Simulation summary

- adsorbate-free α-Al2O3(1-102), etch step PF3(g) → F (on 1 Al) + PF2 (on 2 Al and 1 O) (PF3 breaking its P-F bond), periodic slab with a lateral area of 1.22 nm²: HSE06-D3(BJ)//r²SCAN+rVV10 calculated thin-slab energy gap before the reaction step, taking surface states into account 5.74 eV, HOMO level of the slab before the etch step (E_vac = 0) -7.38 eV, position of the slab's lowest empty level prior to reaction, with the vacuum level set to zero -1.64 eV, calculated electronic band gap of the product-adsorbed thin slab, with surface states included 5.38 eV